Li2Al2SiGe (P-4m2) by PBE0 → computed bandgap energy 0.91 eV
ordered Sc4ZrMg0.5Zn0.5 (I4/mmm) by DFT (PBEsol) → computed bandgap energy 0.00 eV
Hf3MoN4 (Pmm2) by HSE03+SOC → computed bandgap energy 0.00 eV
Ge3Si (P-4m2), at 4 GPa by HSE06 hybrid DFT → computed bandgap energy 0.99 eV
Sn2CdTe2Se (C2) by HISS+SOC → computed bandgap energy 0.00 eV
HgZnMgO3 (P2/m), +2% uniaxial strain along [001], other dimensions held by B1WC → computed bandgap energy 2.06 eV
rutile tin dioxide, +0.75% biaxial strain in the (100) plane by HSE06 hybrid DFT → computed bandgap energy 2.84 eV; vs expt.: unstrained SnO2 (rutile, P42/mnm): band gap 3.5 eV
HgCs2SiSe4 (I-4) by DD-r2SCANH → computed bandgap energy 2.91 eV
Ta2MoWC3 (R3m) by HISS+SOC → computed bandgap energy 0.00 eV
BiTe2 (C2/m) by HSE06+D3(BJ) → computed bandgap energy 0.71 eV
Hf2Ta3NbC6 (P-3m1) by MS1 → computed bandgap energy 0.00 eV
hexagonal perovskite barium nickelate, -0.75% biaxial strain in the (10-10) plane by HSE12s → computed bandgap energy 3.51 eV
InAu2BS4 (I-4) by GAM → computed bandgap energy 0.34 eV
AgRbSe (P4/nmm), on the lattice of RbNaSe by TASK → computed bandgap energy 2.14 eV
MnBa2TeO6 (Fm-3m), -0.75% biaxial strain in the (001) plane by PBE0 (remark: not the ground state) → computed bandgap energy 2.95 eV
LiYS2 (I41/amd), -1.6% biaxial strain in the (001) plane by HSE06 hybrid DFT → computed bandgap energy 2.97 eV